DFT results

| Compound | Symmetry | System | Theory | Result |
|---|---|---|---|---|
| Al1 Ni1 Ta4 | P4/mcc | Al-site Ga (Ga_Al), 1-in-4 replacement | r2SCAN | lattice constant a 6.287 Å; lattice constant c 4.947 Å; mean distance from the doped site to its 10 nearest neighbours 2.698 Å; change in volume per atom -0.328 % |
| tin disulfide | R-3m | Sn-site Ge (Ge_Sn) (site 1 of 2), 1-in-12 replacement | r2SCAN+rVV10 | lattice constant a 3.643 Å; lattice constant c 53.63 Å; mean distance from the doped site to its 6 nearest neighbours 2.460 Å; change in volume per atom -1.146 % |
| Mo1 Ru1 V6 | P4/mmm | - | r2SCAN | lattice constant a 4.231 Å; lattice constant c 6.008 Å |
| Nb1 Pt2 Ru1 | P4/mmm | Pt-site Cu (Cu_Pt), 25% Cu substitution | r2SCAN | lattice constant a 3.807 Å; lattice constant c 4.083 Å; mean distance from the doped site to its 12 nearest neighbours 2.758 Å; change in volume per atom -2.276 % |